DFT results

[DFT (r2SCAN)] N at the (10-11)[1-210] symmetric tilt grain boundary in hcp Ru, 1.52 solute atoms per nm² (remark: this method missed its lab check): segregation energy from its most stable site in bulk Ru (negative if bound) (most stable site) = -0.69 eV